First-principles data

Te substituting for Br (site 3 of 3) in NbBr4 [C2/m] (12.5% Te) was studied in r2SCAN+D3(BJ), where its total spin magnetic moment of the cell equals 1 μB and its largest single-site spin moment (m_max) equals 0.417 μB.

Within DFT-PBEsol, a neutral O vacancy (site 1 of 2) in BaSrTi2O6 [I4mm] (30-atom cell) (remark: doubtful: the moment doesn't fit the electron count, so bands are partly filled on this k-mesh) is found to have a total spin magnetic moment of the cell of 0.993 μB and a largest single-site spin moment (m_max) of 0.172 μB.

Within DFT-PBEsol, a neutral missing Cd atom (v(Cd)) (site 1 of 4) in Cd2S2SeZn [P3m1] (36-atom host supercell) (remark: doubtful: the moment doesn't fit the electron count, so bands are partly filled on this k-mesh) is found to have a total spin magnetic moment of the cell of 1.046 μB and a largest single-site spin moment (m_max) of 0.111 μB.

Hg replacing Sc in YScAl2O6 [R3, No. 146] (1 in 4) was studied in DFT (LDA), where its total spin magnetic moment of the cell equals 1 μB and its largest single-site spin moment (m_max) equals 0.144 μB.

A P-on-Se substitution (P(Se)) (site 1 of 4) in Mo3SSe4Te [Cm] (site fraction 1/12) was studied in PBE+D3(BJ) (remark: doubtful: the moment doesn't fit the electron count, so bands are partly filled on this k-mesh), where its total spin magnetic moment of the cell equals 0.536 μB and its largest single-site spin moment (m_max) equals 0.051 μB.

Within DFT-PBEsol, an In-on-Pb substitution (In(Pb)) (5-fold site) in lanarkite (O5Pb2S) (25% In doping) is found to have a total spin magnetic moment of the cell of 1 μB and a largest single-site spin moment (m_max) of 0.423 μB.

A neutral Li-on-Mn antisite (Li(Mn)) in LiMnNbO4 (lithium manganese niobium oxide) [P4_322] (28-atom host supercell) was studied in PBE+U, where its total spin magnetic moment of the cell equals 14 μB and its largest single-site spin moment (m_max) equals 4.625 μB.

In substituting for Zn (site 3 of 3) in Zn6Te5Se [P31m] (5.56% In) was studied in DFT (LDA) (remark: doubtful), where its total spin magnetic moment of the cell equals 0.000 μB and its largest single-site spin moment (m_max) equals 0.000 μB.

Within PBEsol+D3(BJ), a neutral Ga-on-Se antisite (Ga(Se)) in a sheet of gallium(II) selenide (36-atom host supercell) (remark: doubtful) is found to have a total spin magnetic moment of the cell of 0.998 μB.

A N-on-O substitution (N(O)) (next to 2 Ge and 1 Si) in ordered Ge0.5Si0.5O2 [Cmmm] (site fraction 1/16) was studied in DFT-PBEsol, where its total spin magnetic moment of the cell equals 1 μB and its largest single-site spin moment (m_max) equals 0.530 μB.

Within rSCAN, Sn substituting for Sb in KSbO3 [R-3] (1 in 8) is found to have a total spin magnetic moment of the cell of 1 μB and a largest single-site spin moment (m_max) of 0.123 μB.

An In-on-Mn substitution (In(Mn)) in β-manganese pyrovanadate (site fraction 1/6) was studied in DFT (LDA) (remark: not the ground state), where its total spin magnetic moment of the cell equals 26 μB and its largest single-site spin moment (m_max) equals 4.500 μB.

Within DFT-PBEsol, a neutral native F interstitial (F(i)) in potassium aluminum tetrafluoride [P4/mbm] (24-atom host supercell) is found to have a total spin magnetic moment of the cell of 1 μB and a largest single-site spin moment (m_max) of 0.454 μB.

Te substituting for Br in CsCl-type CsBr [Pm-3m] (1 in 16) was studied in PBE+D3, where its total spin magnetic moment of the cell equals 1 μB and its largest single-site spin moment (m_max) equals 0.329 μB.

A Sb-on-S substitution (Sb(S)) in CsCrS2 (cesium chromium sulfide) [R-3m] (site fraction 1/14) was studied in DFT-PBEsol (remark: doubtful: the moment doesn't fit the electron count, so bands are partly filled on this k-mesh), where its total spin magnetic moment of the cell equals 20.15 μB and its largest single-site spin moment (m_max) equals 2.727 μB.

A Tl-on-Pb substitution (Tl(Pb)) (site 1 of 4) in Pb2ZnO3 (lead zinc oxide) [P4mm] (12.5% Tl doping) was studied in rSCAN (remark: doubtful), where its total spin magnetic moment of the cell equals 0.377 μB and its largest single-site spin moment (m_max) equals 0.037 μB.

Within DFT-PBE, Ge substituting for As in K2Be2AsP [P-6m2] (1 in 4) (remark: doubtful: the moment doesn't fit the electron count, so bands are partly filled on this k-mesh) is found to have a total spin magnetic moment of the cell of 0.556 μB and a largest single-site spin moment (m_max) of 0.067 μB.

A neutral native Mg interstitial (Mg(i)) in h-magnesia [P6_3/mmc] (32-atom host supercell) was studied in DFT-PBE (remark: doubtful), where its total spin magnetic moment of the cell equals 0.295 μB and its largest single-site spin moment (m_max) equals 0.004 μB.

Within DFT-PBE, a neutral Ga interstitial in Ga3AlP4 [Pmm2] (32-atom cell) (remark: doubtful) is found to have a total spin magnetic moment of the cell of 0.000 μB and a largest single-site spin moment (m_max) of 0.000 μB.

Within PBE+rVV10L, a Mo-on-Sn substitution (Mo(Sn)) in HfSnS4 (hafnium tin sulfide) [I-4] (site fraction 1/5) is found to have a total spin magnetic moment of the cell of 2.002 μB and a largest single-site spin moment (m_max) of 1.384 μB.

Within DFT-r2SCAN, Se substituting for Cl in matlockite-type BaFCl [P4/nmm] (1 in 8) is found to have a total spin magnetic moment of the cell of 0.999 μB and a largest single-site spin moment (m_max) of 0.509 μB.

Within DFT-PBE, a F-on-O substitution (F(O)) (site 1 of 3) in cadmium pyrovanadate [C2/m] (site fraction 1/21) is found to have a total spin magnetic moment of the cell of 1 μB and a largest single-site spin moment (m_max) of 0.261 μB.

A Bi-on-Ca substitution (Bi(Ca)) in rock-salt calcium selenide (site fraction 1/16) was studied in LDA (VWN) (remark: doubtful: the moment doesn't fit the electron count, so bands are partly filled on this k-mesh), where its total spin magnetic moment of the cell equals 0.659 μB and its largest single-site spin moment (m_max) equals 0.167 μB.

Within DFT (LDA), a neutral C vacancy (site 1 of 2) in graphite (C) [P63/mmc] (36-atom cell) (remark: doubtful: the moment doesn't fit the electron count, so bands are partly filled on this k-mesh) is found to have a total spin magnetic moment of the cell of 0.755 μB and a largest single-site spin moment (m_max) of 0.174 μB.

N substituting for O in ferroelectric LiTaO3 [R3c] (4.17% N) was studied in DFT-PBEsol, where its total spin magnetic moment of the cell equals 0.999 μB and its largest single-site spin moment (m_max) equals 0.494 μB.

Within optB86b-vdW+U, a vanadium-on-Ti substitution in cubic STO [Pm-3m] (25% V doping) is found to have a total spin magnetic moment of the cell of 1 μB and a largest single-site spin moment (m_max) of 0.906 μB.

Within r2SCAN+D3(BJ), a neutral Ge vacancy (site 2 of 2) in GeSi2N4 [Pm] (28-atom cell) is found to have a total spin magnetic moment of the cell of 4 μB and a largest single-site spin moment (m_max) of 0.746 μB.

A neutral O interstitial in CuIn2O4 [Fd-3m] (28-atom cell) was studied in DFT (LDA), where its total spin magnetic moment of the cell equals 1.813 μB and its largest single-site spin moment (m_max) equals 0.487 μB.

A C-on-N substitution (C(N)) in gamma-silicon nitride (3.12% C doping) was studied in DFT-PBEsol, where its total spin magnetic moment of the cell equals 1 μB and its largest single-site spin moment (m_max) equals 0.261 μB.

A neutral missing In atom (v(In)) in zinc-blende indium(III) nitride (32-atom host supercell) was studied in DFT-PBE, where its total spin magnetic moment of the cell equals 3.074 μB and its largest single-site spin moment (m_max) equals 0.590 μB.

Within DFT-PBEsol, a neutral missing N atom (v(N)) (site 4 of 4) in InAl5N6 (indium aluminum nitride) [R3] (24-atom host supercell) is found to have a total spin magnetic moment of the cell of 0.914 μB and a largest single-site spin moment (m_max) of 0.056 μB.

Within DFT-r2SCAN, a Sb-on-Si substitution (Sb(Si)) (site 4 of 5) in C2SiTi [Cm] (20% Sb doping) (remark: doubtful: the moment doesn't fit the electron count, so bands are partly filled on this k-mesh) is found to have a total spin magnetic moment of the cell of 0.833 μB and a largest single-site spin moment (m_max) of 0.189 μB.